DFT results

Mg2Sn2SiGeO10 (Cm)
functional: LDA
remark: doubtful: it includes the strain energy of another functional's geometry
energy of mixing ΔE_mix (reference states: MgSnGeO5 and MgSnSiO5, both in space group Amm2): 1.184 meV/atom